Computed values

Y2CoOs3Si4 (space group P42/mcm)
functional: r²SCAN
calculated band gap: 0.0 eV

monoclinic SiC (space group C2/c)
functional: HSE06
calculated band gap: 3.2 eV
lab value: SiC (α (hexagonal), P63mc): band gap 3.0 eV

BaLa10Ru7Rh3Si8O (space group Amm2)
functional: r²SCAN
calculated band gap: 0.0 eV

triclinic Ca16AuTi15O48 (space group P1)
functional: r2SCANh
calculated band gap: 1.6 eV

tetragonal CsY3Ru8Ge4Si2As2 (space group P4mm)
functional: r²SCAN
calculated band gap: 0.0 eV

orthorhombic Tl2U2O7 (space group Imma)
functional: r²SCAN
calculated band gap: 1.9 eV

trigonal W4Mo5Se6S36 (space group P3)
functional: HSE06+D3
calculated band gap: 2.3 eV

orthorhombic CsLiZn3Al2Te7 (space group P2221)
functional: HSE06+D3
calculated band gap: 1.6 eV

Li3Cu2Al5Se4S6 (space group C222)
functional: HSE06
calculated band gap: 3.4 eV

monoclinic RbBa2Sr2Ca2H5S4 (space group C2/m)
functional: HSE06
calculated band gap: 3.5 eV

rhombohedral Mg13Al2O16 (space group R-3m)
functional: r²SCAN
calculated band gap: 5.6 eV

orthorhombic CsBaMnCrN4 (space group Pbcm)
functional: r²SCAN
calculated band gap: 0.0 eV